Calculated properties

| crystal | symmetry | method | remark | result |
|---|---|---|---|---|
| CdGa4Sb4S | No. 160 | MACE-MPA-0+D3(BJ) (machine-learned potential) | - | second-order elastic constant C44 19.03 GPa; VRH Poisson's ratio 0.317; longitudinal wave velocity of the polycrystalline aggregate 3.937 km/s; polycrystalline shear wave velocity 2.037 km/s; θ_D^el 223.4 K |
| Co2PtNi2 | No. 166 | EAM (force field) | - | second-order elastic constant C44 57.85 GPa; VRH Poisson's ratio 0.343; longitudinal wave velocity of the polycrystalline aggregate 4.621 km/s; polycrystalline shear wave velocity 2.259 km/s; θ_D^el 331.6 K |
| Ti4FeRh | No. 123 | PET-OMat-S (machine-learned potential) | - | second-order elastic constant C44 64.53 GPa; VRH Poisson's ratio 0.308; longitudinal wave velocity of the polycrystalline aggregate 6.055 km/s; polycrystalline shear wave velocity 3.192 km/s; θ_D^el 432.8 K |
| Nb2FeNiSn2 | No. 122 | MACE-MPA-0 (machine-learned potential) | - | second-order elastic constant C44 74.25 GPa; highest phonon frequency at q = 0 for the cell used in the calculation 268.2 cm-1; VRH Poisson's ratio 0.310; longitudinal wave velocity of the polycrystalline aggregate 5.777 km/s; polycrystalline shear wave velocity 3.029 km/s; θ_D^el 387.1 K |
| Mg5AgZn2 | No. 140 | PET-OMat-S (machine-learned potential) | - | second-order elastic constant C44 25.16 GPa; VRH Poisson's ratio 0.300 |
| ZrCo2Ni4 | I4/mmm | PET-OMat-S (machine-learned potential) | - | second-order elastic constant C44 61.16 GPa; VRH Poisson's ratio 0.334; longitudinal wave velocity of the polycrystalline aggregate 5.580 km/s; polycrystalline shear wave velocity 2.788 km/s; θ_D^el 403.8 K |
| Al2PAs | No. 122 | HSE06 | - | second-order elastic constant C44 61.89 GPa; VRH Poisson's ratio 0.259; estimated Vickers hardness (empirical correlation) 7.253 GPa; longitudinal wave velocity of the polycrystalline aggregate 6.939 km/s; polycrystalline shear wave velocity 3.955 km/s; θ_D^el 469.8 K |
| Cu2HgSiS4 | No. 121 | MACE-MPA-0 (machine-learned potential) | - | second-order elastic constant C44 33.96 GPa; VRH Poisson's ratio 0.344; longitudinal wave velocity of the polycrystalline aggregate 4.489 km/s; polycrystalline shear wave velocity 2.188 km/s; θ_D^el 270.5 K |
| Pd2AgSn4 | No. 166 | MACE-MPA-0 (machine-learned potential) | - | second-order elastic constant C44 21.33 GPa; VRH Poisson's ratio 0.368; longitudinal wave velocity of the polycrystalline aggregate 3.321 km/s; polycrystalline shear wave velocity 1.516 km/s; θ_D^el 179.0 K |
| Mg2CdHgTe4 | No. 82 | PBEsol | - | second-order elastic constant C44 17.78 GPa; VRH Poisson's ratio 0.353; longitudinal wave velocity of the polycrystalline aggregate 3.223 km/s; polycrystalline shear wave velocity 1.535 km/s; θ_D^el 158.8 K |
| Ru2IrCo2 | No. 160 | r2SCAN | doubtful | second-order elastic constant C44 113.7 GPa; VRH Poisson's ratio 0.244 |
| chalcopyrite BeSiAs2 | I-42d | HSE06 | - | second-order elastic constant C44 78.16 GPa; VRH Poisson's ratio 0.198; longitudinal wave velocity of the polycrystalline aggregate 6.444 km/s; polycrystalline shear wave velocity 3.957 km/s; θ_D^el 488.5 K |
| SrCa3Pd4 | No. 123 | MACE-MPA-0 (machine-learned potential) | - | second-order elastic constant C44 22.68 GPa; VRH Poisson's ratio 0.330; longitudinal wave velocity of the polycrystalline aggregate 3.740 km/s; polycrystalline shear wave velocity 1.884 km/s; θ_D^el 221.5 K |
| SrNiGe3 | No. 107 | PET-OMat-S (machine-learned potential) | - | second-order elastic constant C44 40.04 GPa; VRH Poisson's ratio 0.292; longitudinal wave velocity of the polycrystalline aggregate 4.385 km/s; polycrystalline shear wave velocity 2.377 km/s; θ_D^el 293.5 K |
| WMn2Ga | P4/mmm | PET-OMat-S (machine-learned potential) | - | second-order elastic constant C44 94.58 GPa; VRH Poisson's ratio 0.312; longitudinal wave velocity of the polycrystalline aggregate 5.480 km/s; polycrystalline shear wave velocity 2.864 km/s; θ_D^el 405.7 K |
| Rh3Ga2S2 | No. 166 | PET-OMat-S (machine-learned potential) | - | second-order elastic constant C44 63.32 GPa; highest phonon frequency at q = 0 for the cell used in the calculation 435.9 cm-1; VRH Poisson's ratio 0.254; longitudinal wave velocity of the polycrystalline aggregate 5.317 km/s; polycrystalline shear wave velocity 3.054 km/s; θ_D^el 398.7 K |